DFT results

Within transition-state theory on r²SCAN+rVV10, a single Cu adatom on Cu(100) with a 3:1 Cu:Zn mixed surface layer (remark: not checked against measurements; the added element's arrangement is assumed; the prefactor is assumed, and may be tenfold off) is found to have a rate per path of exchange with a surface atom (25 °C) of 1.4 s⁻¹, a rate per path of exchange with a surface atom (100 °C) of 440 s⁻¹, a rate per path of exchange with a surface atom (250 °C) of 310000 s⁻¹ and a rate per path of exchange with a surface atom (400 °C) of 1.2e+07 s⁻¹.